At the revTPSS level, Mg2Sc6O (space group Fm-3m) (-4.5% biaxial strain in the (110) plane) shows a density of states within about 0.2 eV of the Fermi level of 1.064 states/eV per atom.
According to GLLB-SC, trigonal ordered BaI1.5Br0.5 (space group P-3m1, no. 164) has a hole mass (harmonic mean over directions) of 0.858 m_e.